DFT results

InAl₃As₄ in P4̄3m, platinum at the aluminum position (Pt_Al), an ordered alloy
functional: r²SCAN
Bader charge on Pt for defect charge state q = +1: -0.31 e
Bader charge on Pt for defect charge state q = -2: -0.45 e

In₃AlAs₄ in P4̄3m, platinum at an interstitial site (Ptᵢ), an ordered alloy
functional: r2SCAN+rVV10
Bader charge on Pt for defect charge state q = +1: -0.66 e
Bader charge on Pt for defect charge state q = 0: -0.85 e